monoclinic HfO<sub>2</sub>(001) (aminated, bridging NH<sub>2</sub>: 3.8 nm⁻², bridging OH: 3.8 nm⁻²), reaction N-H* + Hf(NMe2)4 → N-Hf(NMe2)3* + HNMe2 (Hf(NMe2)4 = tetrakis(dimethylamido)hafnium), cell footprint 1.06 nm² / optB88-vdW//r2SCAN+rVV10 (remark: not checked against measurements; the slab has a lower form) / final-state energy with products adsorbed, relative to reactants at infinite separation -1.45 eV / reaction energy between isolated reactants and isolated products -1.07 eV / reaction energy from the separated reactants to the separated products, with the surface annealed -1.13 eV / desorption energy of the gaseous by-product 0.38 eV
a-MoO<sub>3</sub> surface (4.1 OH nm⁻²) representing the native oxide of molybdenum, reaction O-H* + MoO2Cl2 → O-MoO2Cl* + HCl at a full inhibitor layer of ethanol (bound by EtOH + OH* → C2H5O* + H2O; 3.4 per nm²), less one molecule per cell,, cell footprint 1.46 nm² / ωB97M-V//r2SCAN+rVV10 (remark: not checked against measurements; one patch of a glass that a learned potential made) / final-state energy with products adsorbed, relative to reactants at infinite separation -0.34 eV
clean (110) surface of molybdenum, reaction C3H9Si* → CH3* + C2H6Si* at a full inhibitor layer of (diethylamino)trimethylsilane (bound by SiMe3(NEt2) → C4H10N* + SiC3H9*; 1.3 per nm²), cell footprint 1.54 nm² / rev-vdW-DF2//r2SCAN+rVV10 (remark: r2SCAN+rVV10 missed its lab check on layers' densities and losses; the products may lie far above their lowest places) / energy change of reaction, with the products still adsorbed 0.04 eV
bare Co(0001), reaction Co(CO)3(NO) → Co(CO)3* + NO*, 0.84 nm² cell / r2SCAN+rVV10 (remark: not checked against measurements) / E(adsorbed products) − E(separated reactants), with the surface annealed -2.79 eV
clean (0001) surface of ruthenium, reaction Co(CO)3(NO) → Co(CO)3* + NO*, cell footprint 1.01 nm² / RPBE//r2SCAN+rVV10 (remark: not checked against measurements) / final-state energy with products adsorbed, relative to reactants at infinite separation -1.57 eV
clean (110) surface of copper, reaction [C6H5N]H* + Hf(NMe2)4 → [C6H5N]Hf(NMe2)3* + HNMe2 (Hf(NMe2)4 = tetrakis(dimethylamido)hafnium) at a full inhibitor layer of aniline (bound by aniline → C6H6N* + ½ H2; 3.7 per nm²), cell footprint 1.08 nm² / r2SCAN+rVV10 (remark: not checked against measurements) / final-state energy with products adsorbed, relative to reactants at infinite separation 0.32 eV
disordered RuO2 layer on Ru(0001), with 3.8 OH per nm² (a model of ruthenium's native oxide), reaction hexyne → C6H10* (in which its C bonds to the surface's O; hexyne = 3-hexyne), 1.57 nm² cell / optB88-vdW//r2SCAN+rVV10 (remark: not checked against measurements; its electronic state is in doubt; one patch of a glass that a learned potential made) / E(adsorbed products) − E(separated reactants), with the surface annealed -3.18 eV
clean (100) surface of TiN, reaction RuO4 → RuO4* (between the inhibitors) at a full inhibitor layer of 1-hexyne (bound by BuCCH → C6H9* + ½ H2; 5.6 per nm²), cell footprint 1.78 nm² / optB88-vdW//r2SCAN+rVV10 (remark: not checked against measurements; other bonds change too; the inhibitors move aside, over an unknown barrier) / final-state energy with products adsorbed, relative to reactants at infinite separation -5.03 eV
Ge(100)-(2×1), with one H on each dimer atom, reaction PH2(tBu) → PH2* + tBu* (PH2(tBu) = (tert-butyl)phosphine), 1.28 nm² cell / HSE06-D3(BJ)//r2SCAN+rVV10 (remark: not checked against measurements) / final-state energy with products adsorbed, relative to reactants at infinite separation 0.88 eV
clean (110) surface of tungsten, reaction HfCp2Cl2 → Hf(C5H5)2Cl* + Cl* (HfCp2Cl2 = dichlorobis(cyclopentadienyl)hafnium) at a full inhibitor layer of aniline (bound by aniline → C6H6N* + ½ H2; 2.7 per nm²), cell footprint 1.48 nm² / r2SCAN+rVV10 (remark: not checked against measurements) / final-state energy with products adsorbed, relative to reactants at infinite separation -0.91 eV
amorphous Ta<sub>2</sub>O<sub>5</sub> at an OH density of 4.7 per nm² on which Ru(cymene)(chd) has bound as O-Ru(cymene)(chd·H)* by taking H from a surface O-H*, reaction Ru(cymene)(chd·H)* + H2 → RuH(cymene)* + chd·H2, cell footprint 1.27 nm² / ωB97M-V//r2SCAN+rVV10 (remark: not checked against measurements; one patch of a glass that a learned potential made; other bonds change too; the slab has a lower form) / final-state energy with products adsorbed, relative to reactants at infinite separation 0.47 eV / reaction energy between isolated reactants and isolated products 0.53 eV / desorption energy of the gaseous by-product 0.06 eV
(101) face of α-cristobalite (SiO<sub>2</sub>) bearing 4.9 NH<sub>2</sub> groups per square nanometer, reaction N-H* + MoOCl4 → N-MoCl4(OH)*, cell footprint 1.63 nm² / r2SCAN+rVV10 (remark: not checked against measurements; includes a surface proton's move; other bonds change too; the slab has a lower form; the surface is metastable, as it has a lower form) / final-state energy with products adsorbed, relative to reactants at infinite separation 0.13 eV
hydroxylated monoclinic ZrO2(-111), with 4.5 bridging OH per nm², carrying the product of O-H* + Mo(MeCp)(CO)2(NO) → O-Mo(CO)2(NO)* + MeCpH, reaction Mo(CO)2(NO)* + H2 → Mo(CO)(NO)(H2)* + CO (with further changes of bonds, with the co-reactant's H-H bond parted), cell footprint 1.33 nm² / rev-vdW-DF2//r2SCAN+rVV10 (remark: not checked against measurements; other bonds change too; the reference surface relaxed to a lower form) / reaction energy between isolated reactants and isolated products 1.14 eV / desorption energy of the gaseous by-product 0.21 eV
amorphous Si3N4 with 4.3 NH2 and 4.3 NH per nm², reaction N-H* + HfCl4 → N-HfCl3* + HCl at a full inhibitor layer of pinacolborane (bound by HBpin + H* → BC6H12O2* + H2; 1.7 per nm²), 1.16 nm² cell / r2SCAN+rVV10 (remark: not checked against measurements; its edge-sharing tetrahedra may be unusually reactive; one patch of a glass that a learned potential made; the slab has a lower form) / final-state energy with products adsorbed, relative to reactants at infinite separation -0.64 eV
clean (111) surface of platinum, reaction MoO2Cl2 → MoO2Cl* + Cl* at a full inhibitor layer of butylphosphonic acid (bound by BuPO3H2 → PC4H10O3* + ½ H2; 4.8 per nm²), cell footprint 1.67 nm² / rev-vdW-DF2//r2SCAN+rVV10 (remark: not checked against measurements) / final-state energy with products adsorbed, relative to reactants at infinite separation 0.27 eV
amorphous WO3 with 4.1 OH per nm² (a model of tungsten's native oxide), reaction C2H3O2* + H2 → AcOH + H* at a full inhibitor layer of acetic acid (bound by AcOH + OH* → C2H3O2* + H2O; 3.4 per nm²), 1.46 nm² cell / optB88-vdW//r2SCAN+rVV10 (remark: r2SCAN+rVV10 missed its lab check on layers' densities and losses; one patch of a glass that a learned potential made; other bonds change too; the reference surface relaxed to a lower form) / reaction energy between isolated reactants and isolated products 0.98 eV